Calculated properties

In3GaP3Sb (space group Pm) was studied in PET-MAD-S 1.6 (machine-learned potential), where its incompressibility equals 59 GPa.

Zr4AgGa (space group I422) was studied in DFT-PBEsol, where its incompressibility equals 116 GPa.

Within DFT-PBEsol, MgBeCd4Se2Te4 (space group C2) is found to have an incompressibility of 46 GPa.

Sr3AsCl3 (space group Pm-3m) was studied in N12, where its incompressibility equals 33 GPa.